Simulation summary

Task: estimate the PBEsol+SOC result for Fe3Sn [Pm-3n].
Answer: N(E) within ~0.2 eV of E_F 0.679 states/eV per atom, largest local magnetic moment (spin contribution) 2.524 μ_B and largest orbital moment magnitude on any atom 0.079 μ_B
In the lab, Fe3Sn (D0_19, P63/mmc) shows an ordered moment of 2.27 μB (for Fe, 77 K).

Task: estimate the BEEF-vdW result for orthorhombic TaFeNi₂ [Amm2, #38].
Answer: formation energy per atom -0.21 eV atom⁻¹

Task: estimate the HSE06 result for rhombohedral ordered Cd₀.₂₅Zn₀.₇₅S₀.₇₅Te₀.₂₅ [R3m, #160].
Answer: calculated E_gap 2.03 eV

Task: estimate the PBEsol result for hexagonal RbKNaSb [P6₃mc, #186].
Answer: calculated E_gap 0.38 eV

Task: estimate the AM05 result for cubic Ti₂PdAg [Fm3̄m, #225].
Answer: calculated E_gap 0.00 eV

Q: What does HSE06+BSE give for rhombohedral SrPbF₆ (strontium hexafluoroplumbate) [R3̄, #148]?
A: The E_B of the lowest-lying direct exciton is 3.325 eV, the energy of the first bright exciton is 3.284 eV and the refractive index at λ = 589 nm from the Bethe–Salpeter equation is 1.522.

Task: estimate the r2SCAN result for monoclinic Cu₄BeZnGe₂Se₆Te₂ [Pm, #6] (biaxial ε_∥ = +0.8%, (001) plane).
Answer: energy difference ΔE with respect to the unstrained lattice 1.077 meV atom⁻¹ and average in-plane normal stress (+ tensile, − compressive) 1.028 GPa

Q: What does TM give for Pb2RuTaO6 [P4/mmm] (at 10 GPa)?
A: The V/N is 12.4 Å3/atom.

Task: estimate the rev-vdW-DF2 result for monoclinic NbSn₃S₂Se₆ [P2/m, #10] (ε_[001] = -0.5%, uniaxial).
Answer: V/N 24.8 Å3/atom

Q: What does PET-OMAD-S (machine-learned potential) give for orthorhombic PtAg [Pmmn, #59]?
A: The bulk modulus K is 178 GPa.

Q: What does PBEsol give for CaCu5-type YCo₅ (ε_[112̄0] = -1%, uniaxial)?
A: The net magnetization is 1.14 μ_B/atom.
When unstrained YCo5 (CaCu5 type, P6/mmm) is measured, the saturation moment per atom is 1.37 μB (1.4 K).

Task: estimate the PBEsol result for orthorhombic Pb₃YTe₄ [Cmmm, #65].
Answer: bulk modulus K 44 GPa

Q: What does r2SCAN give for orthorhombic TiNbMo₃Al₃ [Pmm2, #25]?
A: The V/N is 15.7 Å3/atom.

Task: estimate the HSE06 result for SrFe2O4 [Imma].
Answer: transverse wave speed c_T in a polycrystalline solid 3.564 km s⁻¹ and Debye characteristic temperature from elastic data 508.7 K

Task: estimate the HSE06@PBE result for scotlandite (lead sulfite).
Answer: calculated E_gap 4.36 eV

Task: estimate the r2SCAN result for trigonal TaTi₂O₆ [P3̄1m, #162] (P3̄1m configuration, 67% heteroatomic pairs).
Answer: N(E) within ~0.4 eV of E_F 0.429 states/eV per atom, degree of spin polarisation around E_F 67.27 % and largest local magnetic moment (spin contribution) 0.411 μ_B

Q: What does HSE06 give for tetragonal Sr₂Ca₂Sb₂S [I4/mmm, #139] (+4.5% [001]/[110] shear strain)?
A: The calculated E_gap is 1.36 eV.

Task: estimate the r2SCAN0 result for Cs2ZnClI3 [Immm] (on the lattice of Cs2CdClI3).
Answer: calculated E_gap 3.76 eV

Q: What does PBEsol give for orthorhombic Rb₂PdS₂ [Cmc2₁, #36]?
A: The lowest optical-branch frequency at the BZ center (negative for an imaginary mode) is 18.14 cm⁻¹.

Q: What does MACE-MPA-0 (machine-learned potential) give for rocksalt neptunium nitride?
A: The modulus of rigidity (Hill average) is 80.38 GPa, the VRH-averaged elastic modulus E is 209.5 GPa, the elastic stiffness c11 is 301.4 GPa, the elastic stiffness c12 is 115.1 GPa, the elastic stiffness c44 is 72.82 GPa and the VRH Poisson's ratio is 0.303.

Task: estimate the HSE06 result for Ba2CuSi2O7 [P-421m].
Answer: calculated E_gap 3.55 eV

Q: What does PBEsol give for orthorhombic MnPtBi₂O₈ [Cmmm, #65]?
A: The V/N is 12.5 Å3/atom.

Q: What does PET-OMat-S (machine-learned potential) give for Mg2TeO5 [Cmcm]?
A: The bulk modulus K is 118 GPa.

Task: estimate the SevenNet-0 (machine-learned potential) result for monoclinic Nb₈Al [C2/m, #12].
Answer: formation energy per atom -0.05 eV atom⁻¹

Task: estimate the GAM result for Li2SrGeSe4 [I-42m].
Answer: photon energy at which the absorption coefficient reaches 10 μm⁻¹ 2.986 eV, reflectance at 589 nm 21.82 %, index of refraction n for 589 nm light 2.753, 589 nm extinction coefficient 0.010, index of refraction n for 193 nm light 1.956 and 193 nm extinction coefficient 1.983

Task: estimate the bond-order (force field) result for wurtzite gallium arsenide (biaxial ε_∥ = +3%, (112̄0) plane).
Answer: energy difference ΔE with respect to the unstrained lattice 18.06 meV atom⁻¹ and average in-plane normal stress (+ tensile, − compressive) 4.132 GPa

Q: What does PBEsol give for orthorhombic ZrTi₂S [Cmcm, #63]?
A: The formation energy per atom is -1.01 eV atom⁻¹.

Task: estimate the PET-OMAD-S (machine-learned potential) result for trigonal HgZn₂S₂Te [P3m1, #156] (remark: without LO-TO splitting).
Answer: maximum zone-center phonon frequency (no LO-TO splitting) 324 cm⁻¹

Task: estimate the PET-OMat-S (machine-learned potential) result for hexagonal V₃Hf₃GeSi₂ [P6̄2m, #189].
Answer: bulk modulus K 144 GPa

Q: What does LDA give for cubic Pt₇Pd [Fm3̄m, #225] (biaxial ε_∥ = +1.5%, (001) plane)?
A: The N(E) within ~0.2 eV of E_F is 1.930 states/eV per atom.

Q: What does LDA give for trigonal TiCrAlC [P3̄m1, #164]?
A: The formation energy per atom is -0.50 eV atom⁻¹.

Q: What does rMS-RPBEl give for trigonal Pt₂Al₃ [P3̄m1, #164] (ε_[0001] = -1.2%, uniaxial)?
A: The calculated E_gap is 0.00 eV.